a regular O atom near the interface of SiO2 on Si0.75Ge0.25(001) strained to Si, 0.2 Å into the Si0.75Ge0.25 from interface 2, total charge +1, reaction: H in a bond of the channel → H on the interface's O by DFT-HSE06 (remark: one path at one site in one model; more than one step, with one saddle converged; not checked against measurements) → activation energy of the forward reaction 1.59 eV, reverse reaction barrier 1.64 eV
Ge dangling bond (O_3≡Ge•) near the nitrided GeO2/Ge(001) interface, 5.1 Å into the amorphous GeO2 from interface 1, total charge 0, reaction: Ge• + HF → Ge-F + H by DFT-r2SCAN (remark: one path at one site in one model; the released atom ends up bonded, not free; not checked against measurements) → activation energy of the forward reaction 1.62 eV, reverse reaction barrier 1.70 eV, energy change of the reaction (products minus reactants) -0.08 eV